Computed values

1. WCrIr6 (P-6m2): r2SCAN+SOC magnetocrystalline anisotropy constant -4.34 MJ/m³, anisotropy energy E_ani -3.1 meV per magnetic atom
2. Sn(NH2)2F2 (C2/m), at 300 K: r2SCAN+rVV10 κL 7.5 W/mK, lattice thermal conductivity at a grain size of 100 nm 5.6 W/mK, phonon thermal diffusivity 3.2 mm²/s, specific-heat-weighted anharmonic phonon linewidth in percent of frequency 2.0
3. Pnma SrZrO3(010) on Fm-3m PbS(100): r2SCAN+rVV10 with HSE06 band edges (remark: this method missed its lab check) conduction band discontinuity ΔEc (positive if higher in SrZrO₃) 2.02 eV
4. WNi₃Pt₄ (I4/mmm): r²SCAN electric field gradient Vzz at Pt 7.19 ×10²¹ V/m², EFG asymmetry (Pt) 0.20
5. RhGa₂Ge (Cmcm): r²SCAN C66 15.6 GPa
6. Ba₂PtZrO₆ (Fm3̄m), substitutional F on the O site, at the allowed chemical potentials that minimize its formation energy: r2SCAN with HSE06 band edges formation energy at the VBM for charge state +1 -0.24 eV
7. Li₂V₂F₇ (P1̄): r2SCAN+SOC magnetocrystalline anisotropy constant 0.015 MJ/m³, anisotropy energy E_ani 0.0066 meV per magnetic atom
8. La₈Ru₃Ir (Cm), Ir-193 Moessbauer spectrometry: r²SCAN quadrupole splitting (QS) at the Ir site 1.95 mm/s, electric field gradient Vzz at Ir 11.8 ×10²¹ V/m², EFG asymmetry (Ir) 0.64
9. La₇AgMn₈O₂₃ (Pm): r2SCAN+U electron occupation of the 4d subshell per silver atom 9.9, normalized first moment of the occupied Ag 4d projected density of states about EF -3.13 eV, electron occupation of the 5d subshell per lanthanum atom 1.2, normalized first moment of the occupied La 5d projected density of states about EF -4.34 eV, electron occupation of the 4f subshell per lanthanum atom 0.2, normalized first moment of the occupied La 4f projected density of states about EF -3.39 eV
10. Si₂N₂O(110)/Bi₂O₃(010) interface: r2SCAN+rVV10 with HSE06 band edges (remark: this method missed its lab check) conduction band discontinuity ΔEc (positive if higher in Si₂N₂O) 2.72 eV
11. Ba₂AuGa₂ (C2/c): r²SCAN electric field gradient Vzz at Au 20.0 ×10²¹ V/m², EFG asymmetry (Au) 0.69
12. PbAl2O4 (Ama2): r²SCAN square root of the a-axis mean-square displacement of Pb at 298 K 0.107 Å, b-axis RMS displacement of Pb at 298 K 0.086 Å, u_rms of Pb along c at 298 K 0.098 Å, square root of the a-axis mean-square displacement of Al at 298 K 0.079 Å, b-axis RMS displacement of Al at 298 K 0.077 Å, u_rms of Al along c at 298 K 0.072 Å
13. YbRuIrSi2 (I-4m2), 193Ir Mössbauer spectrum: r²SCAN quadrupole splitting (QS) at the Ir site 2.19 mm/s, electric field gradient Vzz at Ir 14.2 ×10²¹ V/m², EFG asymmetry (Ir) 0.00
14. PbCuIrO₅ (C2/m): r2SCAN+U net magnetization 0.1 μB/atom
15. ZnAl₂Te₄(001) on FeSi(100): r2SCAN+rVV10 interface dipole 0.21 eV
16. Cs₆Au₂BrCl₃ (C2/m): r2SCAN+rVV10 electric field gradient Vzz at Au 1.20 ×10²¹ V/m², EFG asymmetry (Au) 0.03, unsigned quadrupole coupling constant (QCC) of Au 15.8 MHz, maximum gold nuclear quadrupole resonance (NQR) frequency 7.92 MHz
17. MnPd₁₅Au₄ (P4/mmm): r2SCAN+SOC magnetocrystalline anisotropy constant 0.19 MJ/m³, anisotropy energy E_ani 0.36 meV per magnetic atom
18. Li₂BaAsP (I4mm): r2SCAN shifted to the HSE06 gap E_onset (direct absorption, α = 10/μm) 2.01 eV, direct optical absorption coefficient α at λ = 589 nm 21 per μm
19. La₂AuTe (Cmcm): r2SCAN+rVV10 electric field gradient Vzz at Au 14.3 ×10²¹ V/m², EFG asymmetry (Au) 0.17, unsigned quadrupole coupling constant (QCC) of Au 189 MHz, maximum gold nuclear quadrupole resonance (NQR) frequency 94.8 MHz
20. Mg₃IrIn₃Ge₂ (P6̄2m): r²SCAN electric field gradient Vzz at Ge 0.31 ×10²¹ V/m², unsigned quadrupole coupling constant (QCC) of Ge 1.49 MHz, maximum germanium nuclear quadrupole resonance (NQR) frequency 0.248 MHz
21. ScVCu₄Zn₂ (P4/mmm): r²SCAN antiferromagnetic transition temperature 406 K, magnetic transition temperature (MFA) 529 K, bandwidth of the spin-wave dispersion 410 meV, maximum spin wave speed c_max 190 km/s, minimum spin-wave velocity 130 km/s
22. barium aluminum niobate (Fm3̄m), H at an interstitial site: r2SCAN with HSE06 band edges (remark: further charges may be stable) donor ionization energy (+/0) 0.73 eV
23. amorphous copper-lanthanum (51 at.% Cu and 49 at.% La): r²SCAN (remark: a learned potential made the glass; the density missed its lab check) mean coordination by solid-angle shells 11.440, mean bond length by solid-angle shells 3.204 Å
24. InGa₂Sb₃ (Cc), antisite Sb on the In sublattice: DD-RSH-CAM (2+/+) defect level above the top of the valence band 0.35 eV, (2+/+) defect level below the bottom of the conduction band 0.39 eV
25. PbNb₃S₆ (P6₃/mcm): r2SCAN+SOC (remark: The undoped crystal's own electrons and holes change the coefficient by 10 μV/K or more up to 10²¹ per cm³ at 300 K, up to 10²¹ at 600 K and up to 10²¹ at 900 K, and the second set's often at heavier doping and lower temperature too. Those values hang on the overlap, and on giving electrons and holes the same relaxation time. r2SCAN can close a real gap. HSE06 gives these bands no gap) undoped thermopower S at 900 K with relaxation time inversely proportional to the DOS 0 uV/K
26. chromium carbodiimide (R3̄c), at a temperature of 300 K: r²SCAN Γ_4ph as a percentage of Γ_total for heat-carrying phonons 5, percentage of κ_lat carried by phonon coherences 1
27. Mn2FeGa (Imm2): r²SCAN on-site magnetic moment m_Fe 1.70 μB, on-site magnetic moment m_Ga -0.07 μB
28. Ag₂CdSiTeSe₃ (Cm): r2SCAN+rVV10 square root of the a-axis mean-square displacement of Se at 298 K 0.157 Å, b-axis RMS displacement of Se at 298 K 0.146 Å, u_rms of Se along c at 298 K 0.143 Å
29. CaPtZn₂Ge (Imm2): r²SCAN electric field gradient Vzz at Pt -5.78 ×10²¹ V/m², EFG asymmetry (Pt) 0.57
30. Sr₂Ca₃Mg₂ (Cmmm): r²SCAN resistivity × MFP, worst axis 53.2 ×10⁻¹⁶ Ω m²
31. LiVO₂(TeO₃) (P2₁2₁2₁): r²SCAN square root of the a-axis mean-square displacement of Li at 298 K 0.119 Å, b-axis RMS displacement of Li at 298 K 0.123 Å, u_rms of Li along c at 298 K 0.153 Å, square root of the a-axis mean-square displacement of V at 298 K 0.079 Å, b-axis RMS displacement of V at 298 K 0.082 Å, u_rms of V along c at 298 K 0.083 Å
32. LiAuI3 (P-1), 197Au Mössbauer spectrum: r2SCAN+rVV10 quadrupole splitting (QS) at the Au site -3.43 mm/s, electric field gradient Vzz at Au -32.3 ×10²¹ V/m², EFG asymmetry (Au) 0.07